DFT results

Compound, Space group, Case, Method, Remark, Result
reaction 1/2 [CoCl2]2(g) + 3 SiH3N(CH3)2(g) → CoSi2(s) + 3 CH3NCH2(g) + SiCl2(g) + 6 H2(g), -, -, RPBE//rev-vdW-DF2, "this method missed its lab check, putting depositions too far uphill", "ΔE_rxn (electronic) 1.83 eV; ΔrG at 200 °C, pi = 1 bar for every gas -2.60 eV; ΔrG at 300 °C, pi = 1 bar for every gas -3.36 eV; ΔrG at 400 °C, pi = 1 bar for every gas -4.14 eV"
amorphous InGaZnO4 with 6.9 OH per nm², -, "Si atom (bonded to 3 Cl and Si, and to 2 O of the surface) of intact adsorbed Si2Cl6, coverage 0.86 per nm²", HSE06 ΔSCF on r2SCAN+rVV10 geometries, "not checked against measurements; one small patch, and a learned potential made the glass; the surface is metastable, as it has a lower form; at best metastable, as a reacted form is lower; a bond of the surface opens", "BE(Si 2p3/2) − BE(Si 2p3/2, Si bonded to 3 Cl and Si in Si₂Cl₆ gas) -1.71 eV"
In dangling bond (backed by two As and one O) with added H near the interface of HfO2 on In-terminated InAs(001), -, "0.2 Å into InAs from interface 1 (cation-terminated top (001) face of InAs, in contact with HfO₂)", DFT-r2SCAN, one site in one model; this method missed its lab check, "In–H separation at charge state 0 1.724 Å; harmonic In–H stretching wavenumber in charge state 0 1785 cm^-1; In-H stretching-mode wavenumber including anharmonicity, charge state 0 1738 cm^-1; harmonic ν̃(In–D) for defect charge 0 1268 cm^-1; anharmonic In-D stretch wavenumber at charge state 0 1244 cm^-1"
single Ga atom on free-standing graphene with a three-atom vacancy, -, -, r2SCAN+rVV10, this method missed its lab check; the path didn't fully converge, "energy at the top of the pass-through barrier, relative to the atom far from the sheet -3.16 eV; ΔETS for passing through the sheet (ref. bulk Ga) -0.12 eV; saddle-point energy for permeation through the sheet, relative to an adatom on the pristine sheet -2.17 eV"
wurtzite AlN, P63mc, "interstitial Zn, neutral, 1e20 defects/cm³, 300 K, relaxation-time approximation", r2SCAN + T-matrix and Boltzmann transport, this method missed its lab check, frequency at which the cumulative κL reaches 50% of its total 3.4 THz; phonon mean free path at 50% cumulative thermal conductivity 150 nm
"Hf₀.₅Zr₀.₅O₂:Ce (Pca2₁, Ce on 6.25% of cation sites)", -, "(001) film, in-plane biaxial strain -3%, a single quasi-random Hf₁₅Zr₁₅Ce₂O₆₄ configuration", r2SCAN+rVV10, -, average Bader charge per Ce atom 2.40 e; average Bader charge per Hf atom 2.72 e; average Bader charge per Zr atom 2.68 e; average Bader charge per O atom -1.34 e
amorphous SiO2 with 4.1 Si-CH3 per nm², -, "Cl atom (in BCl2; bonded to B; one of 2 alike) of reacted BCl3 (split into CH3BCl2 (with CH3 from the slab, with no bond to the surface) and Cl (on Si)), coverage 0.69 per nm²", r2SCAN ΔSCF on r2SCAN+rVV10 geometries, "its lab check passed, but had no case like this; one small patch, and a learned potential made the glass; other products may be lower", Cl 2p3/2 core-electron binding energy (CEBE) from the adsorbate-free substrate's vacuum level on a scale anchored to one measured line 205.38 eV
PtAl, P213, "free-standing 1.46 nm diameter [111] nanowire, 98 atoms per repeat, as Al49Pt49, 300 K, current along the wire", RPBE on rescaled r2SCAN geometries, not checked against measurements; the k-mesh may miscount a channel, G_ball 6.82 G₀; ballistic electrical conductance divided by cross-section area 0.306 ×10¹⁵ S/m²; conductance per unit cross section relative to bulk in the ballistic limit 1.31; σ/σ_bulk in the constant relaxation time approximation with τ = τ_bulk 0.729
gaseous Rh(hfac)(C2H4), -, name: (ethylene)(hexafluoroacetylacetonato)rhodium, ωB97X-D3(BJ), -, Hirshfeld charge of the rhodium atom 0.35 e; Hirshfeld charge on the hexafluoroacetylacetonato ligand -0.30 e; total Hirshfeld charge of the C2H4 fragment -0.06 e
a-Al₂O₃ slab with 7.2 surface OH per nm², -, "reaction [C5H7O2]* + Mo(MeCp)(CO)2(NO) → [C5H7O2]Mo(MeCp)(CO)(NO)* + CO (Mo(MeCp)(CO)2(NO) = dicarbonyl(methylcyclopentadienyl)(nitrosyl)molybdenum) at a full inhibitor layer of acetylacetone (enol) (bound by Hacac + OH* → C5H7O2* + H2O; 3.6 per nm²), less one molecule per cell,, in-plane cell area 1.11 nm²", HSE06-D3(BJ)//r2SCAN+rVV10, not checked against measurements; an unconfirmed saddle; one patch of a glass that a learned potential made; the slab has a lower form, ETS − E(separated reactants) 1.95 eV; barrier height measured from the adsorbed state 2.63 eV
B2 RuAl, Pm-3m, Be on Ru's site, DFT-PBEsol, not checked against measurements, isotropic elastic dipole (positive for lattice expansion) -2.0 eV
"thulium-doped ZrO₂ in the polar Pca2_1 phase, Tm on 12.5% of cation sites with compensating V_O on 3.12% of O sites", -, "no applied stress, random alloy modelled by one Zr₂₈Tm₄O₆₂ SQS, single-domain, axis convention: 1 the longest axis, 3 parallel to P on the fluorite-referenced branch", r2SCAN+rVV10, functionals disagree widely, "clamped-ion piezoelectric constant e33 0.51 C/m²; e33, ionic part -1.00 C/m²"
intermediate complex in the ligand exchange TiBr₄ + AlH(CH₃)₂ → TiHBr₃ + Al(CH₃)₂Br in the gas phase, -, "spin singlet, original and newly formed bonds coexisting", ωB97M-V//ωB97X-D3(BJ), not checked against measurements, enthalpy change from the free reactants at 298 K -81.6 kJ mol⁻¹
"aqueous conversion of [Hg(NH3)(H2O)5]²⁺ (distorted octahedral, singlet) to [Hg(NH3)(H2O)4]²⁺ (trigonal bipyramidal, singlet)", -, reaction balanced with liquid water, ωB97M-V/SMD//B3LYP-D4 with no outer waters, not checked against measurements, ΔG°(25 °C) 0.6 kJ mol⁻¹
one added water molecule (whole or as two hydroxyls) in amorphous In-Ga oxide (In:Ga = 1:2), -, "at a site beside a void where it rests at charge 0 as two hydroxyls, with O bonded to Ga at 1.85 Å, Ga at 1.87 Å, and O bonded to In at 2.18 Å, In at 2.22 Å, Ga at 2.25 Å, Fermi level at the conduction band minimum, against water vapour", DFT-HSE06, "a learned potential made the glass; not checked against measurements, and a related check on crystals missed; without dispersion; one site in one model", charged-state formation energy (q = 0) -0.18 eV
reaction TaCl₄(OSiH₃)(g) → TaCl₃(OSiH₃)(g) + Cl(g), -, -, B2GP-PLYP-D3(BJ)//ωB97X-D3(BJ), not checked against measurements, bond cleavage energy at 0 K 3.96 eV
Al(N(CH3)2)2I adsorbed on Al-terminated θ-CuAl2(001), -, -, detailed balance with unit sticking on r2SCAN+rVV10//rev-vdW-DF2, the same calculation in rev-vdW-DF2 missed its lab check on binding energies, log₁₀ of the desorption rate coefficient in s⁻¹ at 200 °C -11.8; log₁₀ of the desorption rate coefficient in s⁻¹ at 300 °C -6.2; log₁₀ of the desorption rate coefficient in s⁻¹ at 400 °C -2.3
gas-phase dissociation SbEt⁻ → Sb + C2H5⁻, -, -, ωB97M-V//ωB97X-D3(BJ), not checked against measurements, energy of dissociation at 0 K 3.24 eV
bare Cu(111), -, "C atom (bonded to 2 H and 2 C; one of 2 alike) of intact adsorbed BuSH, coverage 1.14 per nm²", r2SCAN+rVV10, -, length of the C–H bond 1.10 Å; d(C–C) 1.52 Å; height relative to the topmost heavy atom of the surface before adsorption 3.5 Å
organosilicate glass (SiCOH) with one methyl group to three Si (modelled as Si30C10O55H30), -, "reaction Si-O + HF → Si-F + H-O of one molecule with one Si-O bond, at one 1.63 Å bond picked for a low transition state, with the attacked Si bonded to 4 O, and the leaving O to 2 Si at an angle of 127° to the bond", r2SCAN+rVV10, the glass is a bond-switching model, zero-point vibrational energy correction for the pre-reactive complex with respect to the separated molecule and glass 0.07 eV; zero-point energy correction to the transition-state energy relative to the free gas and the empty glass -0.01 eV; change in zero-point energy on reaction (from the free molecule and the empty glass) 0.09 eV
gas-phase dissociative ionization e⁻ + SiH2(NHtBu)2 → SiH(NHtBu)2⁺ + H + 2 e⁻, -, -, ωB97M-V//ωB97X-D3(BJ), not checked against measurements, thermochemical threshold at 0 K 9.12 eV
"strontium-doped HfO₂ in the polar Pca2_1 phase, Sr on 6.25% of cation sites with compensating V_O on 3.12% of O sites", -, "(111) film, in-plane biaxial strain +2%, a single quasi-random Hf₃₀Sr₂O₆₂ configuration", DFT-PBEsol, not checked against measurements; the polar phase is strongly distorted, average clamped static dielectric constant 28.5; out-of-plane static dielectric constant at fixed strain 27.6; average ion-clamped dielectric constant ε∞ 4.99; static relative permittivity εr along the long axis a at constant strain 22.7; ε22^S (static) 28.1; static dielectric constant along the polar c axis at fixed strain 34.8
amorphous In-Ga-Zn-O (In:Ga:Zn = 4:1:1), -, "O atom (bonded to 3 In and 1 Zn; 2.89 Å from the defect) at interstitial H (charge -1; as H on metal; nearest metals Zn at 1.7 Å, In at 2.3 Å, In at 2.4 Å, In at 2.5 Å and In at 3.0 Å)", HSE06 on r2SCAN geometries, such values missed their lab check; a learned potential made the glass; usually not the lowest form at this charge; includes a lasting rearrangement of the glass, oxygen-17 quadrupolar coupling C_Q 2.71 MHz
N_S in free-standing puckered monolayer SnS, -, -, DFT-HSE06, -, lowest-energy charge state for a mid-gap Fermi level -1 e; largest stable q (signed) 1 e; q_min (stable charge states) -1 e